First-principles data

Ba2YNbO6 [P4/mmm] by PBEsol -> formation energy per atom -3.14 eV per atom